Compound & Case & Functional & Remark & Result \\
\hline
O$_{3}$ adsorbed on Cu(100) with 0.5 ML Cl in fourfold hollow sites, c(2×2) & molecularly adsorbed at 0.99 per nm² & rev-vdW-DF2 & not checked against measurements; at best metastable, as a reacted form is lower in r2SCAN+rVV10; a bond of the surface opens & adsorption energy E$_{ads}$ (negative = exothermic) -0.54 eV \\
H$_{2}$O adsorbed on the (10-11) facet of Ni$_{2}$Al$_{3}$ with Al as the terminating layer & - & r²SCAN+rVV10//rev-vdW-DF2 & the same calculation in rev-vdW-DF2 missed its lab check & E$_{ads}$ (negative if bound) -0.85 eV \\
additional CH$_{3}$ adsorbed on Al/Ni-terminated NiAl(110) precovered with 7.5 CH$_{3}$ per square nanometre & in-plane cell area 0.94 nm² & r²SCAN+rVV10//rev-vdW-DF2 & the same calculation in rev-vdW-DF2 missed its lab check on clean surfaces; the layer rearranges into a lower form than its reference & E$_{ads}$ (negative if bound) -1.84 eV; ΔE$_{ads}$ relative to the clean surface (positive = weaker adsorption) -0.15 eV \\
SiH$_{3}$(NiPr$_{2}$) on GaN(0001) with 75% of top Ga sites capped by NH$_{2}$ and 25% by NH$_{3}$ & molecularly adsorbed at 0.95 per nm² & RPBE-D3//r²SCAN+rVV10 & not checked against measurements; the slab has an unscreened polarization field & adsorption energy E$_{ads}$ (negative = exothermic) -0.53 eV \\
EtSH adsorbed on Ge(111), with one Cl on each top Ge atom & coverage 0.80 per nm², intact & RPBE-D3//r²SCAN+rVV10 & not checked against measurements & adsorption energy E$_{ads}$ (negative = exothermic) -0.26 eV \\
Cl adatom on Ni-terminated δ-Ni$_{2}$Si(100) (b < a < c setting) with 5.7 CO nm⁻² preadsorbed & in-plane cell area 1.05 nm² & optB88-vdW//rev-vdW-DF2 & the same calculation in rev-vdW-DF2 missed its lab check on clean surfaces & E$_{ads}$ (negative if bound) -3.21 eV; ΔE$_{ads}$ relative to the clean surface (positive = weaker adsorption) 0.30 eV \\
SiH2I2 adsorbed on bare bixbyite In2O3(111) & coverage 0.56 per nm², intact & RPBE-D3//r²SCAN+rVV10 & not checked against measurements; at best metastable, as a reacted form is lower in r2SCAN+rVV10 & adsorption energy E$_{ads}$ (negative = exothermic) -0.67 eV \\
AlI3 adsorbed on Al/Co-terminated CoAl(110) precovered with 3.3 I per nm² & 0.91 nm² cell & RPBE//rev-vdW-DF2 & the same calculation in rev-vdW-DF2 missed its lab check on clean surfaces & E$_{ads}$ (negative if bound) -0.91 eV \\
MeOH adsorbed on InP(100)-(2×2), ending in P dimers with one H each & coverage 0.72 per nm², intact & ωB97M-V//r²SCAN+rVV10 & not checked against measurements & adsorption energy E$_{ads}$ (negative = exothermic) -0.53 eV \\
I* on Rh(111) at an acac* precoverage of 1.9 nm⁻² & 1.57 nm² cell, acac: acetylacetonate & RPBE//rev-vdW-DF2 & the same calculation in rev-vdW-DF2 missed its lab check on clean surfaces & E$_{ads}$ (negative if bound) -2.39 eV \\
TaCl$_{5}$ adsorbed on the CH$_{3}$-precovered Si-terminated TaSi$_{2}$(10-12) surface (6.5 CH$_{3}$/nm²) & in-plane cell area 1.53 nm² & rev-vdW-DF2 & this method missed its lab check on clean surfaces; the surface itself rearranges & E$_{ads}$ (negative if bound) -0.61 eV \\
CH$_{3}$NCH$_{2}$ adsorbed on silicon-terminated Mo$_{3}$Si(110) after deposition of 14.8 at./nm² of silicon & in-plane cell area 1.35 nm² & rev-vdW-DF2 & this method missed its lab check on clean surfaces; the surface itself rearranges; the layer has a lower arrangement that the search missed & E$_{ads}$ (negative if bound) -1.90 eV; ΔE$_{ads}$ relative to the clean surface (positive = weaker adsorption) -0.22 eV \\
WF$_{6}$ adsorbed on low-cristobalite SiO$_{2}$(101) with a surface OCH$_{3}$ density of 4.9 nm⁻² & molecularly adsorbed at 0.61 per nm² & rev-vdW-DF2//r²SCAN+rVV10 & not checked against measurements & adsorption energy E$_{ads}$ (negative = exothermic) -0.21 eV \\
MoCl$_{5}$ adsorbed on the clean AlN(10-10) surface & molecularly adsorbed at 1.08 per nm² & r²SCAN+rVV10 & not checked against measurements; partly dissociated, with a bond stretched by over 18%; at best metastable, as a reacted form is lower in r2SCAN+rVV10 & adsorption energy E$_{ads}$ (negative = exothermic) -6.05 eV \\
HCOOH adsorbed on Mo(110) precovered with 1.1 PhMe per nm² & in-plane cell area 1.75 nm² & r²SCAN+rVV10//rev-vdW-DF2 & the same calculation in rev-vdW-DF2 missed its lab check on clean surfaces & E$_{ads}$ (negative if bound) -1.93 eV \\
Ir(acac)3 adsorbed on Ir(211) precovered with 2.2 B per nm² & 1.82 nm² cell, acac: acetylacetonate & rev-vdW-DF2 & this method missed its lab check on clean surfaces & E$_{ads}$ (negative if bound) -2.99 eV; ΔE$_{ads}$ relative to the clean surface (positive = weaker adsorption) 0.23 eV \\
SiMe3Cl adsorbed on bare tetragonal W2N(001), of the β-Mo2N type & molecularly adsorbed at 0.68 per nm² & vdW-DF2 & the same calculation in r2SCAN+rVV10 missed its lab check; the surface is metastable, as it has a lower form; at best metastable, as a reacted form is lower in r2SCAN+rVV10 & adsorption energy E$_{ads}$ (negative = exothermic) -0.67 eV \\
Co(acac)2 adsorbed on Si-terminated CoSi2(111) precovered with 2.7 N(CH3)2 per nm² & 1.49 nm² cell, acac: acetylacetonate & RPBE//rev-vdW-DF2 & the same calculation in rev-vdW-DF2 missed its lab check on clean surfaces & E$_{ads}$ (negative if bound) 1.20 eV; ΔE$_{ads}$ relative to the clean surface (positive = weaker adsorption) 0.52 eV \\
bromine atom adsorbed on Al/Sc-terminated Al$_{3}$Sc (111) with a prior Br coverage of 8.6 per nm² & in-plane cell area 1.16 nm² & optB88-vdW//rev-vdW-DF2 & the same calculation in rev-vdW-DF2 missed its lab check on clean surfaces & E$_{ads}$ (negative if bound) -2.12 eV; ΔE$_{ads}$ relative to the clean surface (positive = weaker adsorption) 1.44 eV \\
AsH3 adsorbed on bare monoclinic HfO2(001) & coverage 0.95 per nm², intact & r²SCAN+rVV10 & not checked against measurements; the surface is metastable, as it has a lower form & adsorption energy E$_{ads}$ (negative = exothermic) -0.82 eV \\
Si$_{3}$H$_{8}$ adsorbed on the PF$_{3}$-precovered Si-terminated NiSi$_{2}$(111) surface (1.7 PF$_{3}$/nm²) & in-plane cell area 1.15 nm² & RPBE//rev-vdW-DF2 & the same calculation in rev-vdW-DF2 missed its lab check on clean surfaces & E$_{ads}$ (negative if bound) 0.30 eV; ΔE$_{ads}$ relative to the clean surface (positive = weaker adsorption) 0.01 eV \\
Si$_{2}$Cl$_{6}$ on Si$_{0.5}$Ge$_{0.5}$(100) with Si–OH and Ge–H on every dimer, arranged on alternate sides of the row & molecularly adsorbed at 0.82 per nm² & ωB97M-V//r²SCAN+rVV10 & not checked against measurements; one random arrangement of the alloy & adsorption energy E$_{ads}$ (negative = exothermic) -0.75 eV \\
SiHCl$_{3}$* on Si-terminated IrSi(011) (b < a < c) at a preadsorbed F coverage of 5.1 nm⁻² & in-plane cell area 1.57 nm² & r²SCAN+rVV10//rev-vdW-DF2 & the same calculation in rev-vdW-DF2 missed its lab check on clean surfaces & E$_{ads}$ (negative if bound) -0.59 eV; ΔE$_{ads}$ relative to the clean surface (positive = weaker adsorption) -0.04 eV \\
I-precovered (5.9 atoms/nm²), Si-terminated C54-TiSi$_{2}$(111) with adsorbed SiH$_{4}$ & in-plane cell area 1.36 nm² & RPBE//rev-vdW-DF2 & the same calculation in rev-vdW-DF2 missed its lab check on clean surfaces; the layer has a lower arrangement that the search missed & E$_{ads}$ (negative if bound) 0.31 eV \\
atomic Cl adsorbed on Ru/Si-terminated CsCl-type RuSi(110) precovered with 16.5 Ru per nm² & 0.97 nm² cell & r²SCAN+rVV10//rev-vdW-DF2 & the same calculation in rev-vdW-DF2 missed its lab check on clean surfaces; the surface itself rearranges; the program warned about an electronic state & E$_{ads}$ (negative if bound) -4.60 eV; ΔE$_{ads}$ relative to the clean surface (positive = weaker adsorption) -1.53 eV \\
trisilylamine adsorbed on hydroxylated hexagonal La2O3(0001), with 10.0 OH per nm² & molecularly adsorbed at 0.83 per nm² & RPBE-D3//r²SCAN+rVV10 & not checked against measurements; one of several forms of this termination; the surface is metastable, as it has a lower form; a bond of the surface opens & adsorption energy E$_{ads}$ (negative = exothermic) -0.88 eV \\
cyclo-CH$_{2}$CH$_{2}$CH$_{2}$CH$_{2}$CH$_{2}$CH$_{2}$/Ti$_{5}$Si$_{3}$(0001) (Si/Ti termination) & - & r²SCAN+rVV10//rev-vdW-DF2 & the same calculation in rev-vdW-DF2 missed its lab check; run without spin, with rev-vdW-DF2's change with spin added; the program warned about an electronic state & E$_{ads}$ (negative if bound) -0.72 eV; ΔE$_{form}$ (ref. CH$_{4}$(g) and H$_{2}$(g)) 3.62 eV \\
SiH3Cl adsorbed on Si-terminated tetragonal WSi2(112) precovered with 4.8 CH3 per nm² & 1.24 nm² cell & rev-vdW-DF2 & this method missed its lab check on clean surfaces & E$_{ads}$ (negative if bound) -0.23 eV; ΔE$_{ads}$ relative to the clean surface (positive = weaker adsorption) 0.11 eV \\
pyridine adsorbed on bare zinc-blende ZnS(110) & molecularly adsorbed at 0.82 per nm² & RPBE-D3//r²SCAN+rVV10 & the same calculation in r2SCAN+rVV10 missed its lab check & adsorption energy E$_{ads}$ (negative = exothermic) -1.10 eV \\
PH$_{3}$ adsorbate on Si(111) with a complete Si–F termination layer & molecularly adsorbed at 0.87 per nm² & r²SCAN+rVV10 & not checked against measurements; an idealized termination & adsorption energy E$_{ads}$ (negative = exothermic) -0.21 eV \\
Al(N(CH3)2)3 adsorbed on Al-terminated RuAl(100) precovered with 1.9 (EtCp) per nm² & in-plane cell area 1.61 nm² & r²SCAN+rVV10//rev-vdW-DF2 & the same calculation in rev-vdW-DF2 missed its lab check on clean surfaces; the layer rearranges into a higher form than its reference, and a lower one may exist; the layer has a lower arrangement that the search missed; the search may have missed a lower arrangement of the layer & E$_{ads}$ (negative if bound) -2.33 eV; ΔE$_{ads}$ relative to the clean surface (positive = weaker adsorption) 0.79 eV \\
CH$_{3}$ adsorbed on the Al-terminated (001) face of θ-CuAl$_{2}$ after iodine preadsorption to 6.8 atoms per nm² & in-plane cell area 1.46 nm² & rev-vdW-DF2 & this method missed its lab check on clean surfaces; the surface itself rearranges & E$_{ads}$ (negative if bound) -1.43 eV; ΔE$_{ads}$ relative to the clean surface (positive = weaker adsorption) 0.84 eV \\